compound & space group & system & method & remark & eQV_zz/h at the ¹⁷O nucleus [MHz] & local spin population from Voronoi analysis [electrons] \\
\hline
monoclinic HfO2 & - & Si_Hf-W_Hf pair, charge -1, spin 1/2, about C1 symmetry, nucleus: O with 1 Si at 1.67 Å and 2 Hf at 2.11 to 2.19 Å, 4.89 Å from the atom with the most spin & r2SCAN on HSE06 geometries & may be spin-contaminated & -3.20 & -0.050 \\
monoclinic ZrO2 & P21/c & F on O's site next to Ti on Zr's site, charge -1, spin 1, on the O site with 3 Zr at a mean 2.09 Å, about C1 symmetry, nucleus: O with 2 Zr at 1.99 to 2.07 Å and 1 Ti at 2.14 Å, 2.14 Å from the atom with the most spin & r2SCAN on HSE06 geometries & - & -0.68 & 0.035 \\
alpha-Al2O3 & R-3c, No. 167 & C_Al-v_Al pair, charge +2, spin 2, about C1 symmetry, nucleus: O with 4 Al at 1.87 to 2.00 Å, 9.22 Å from the atom with the most spin & r2SCAN on HSE06 geometries & the ground state is unsure & 3.11 & 0.153 \\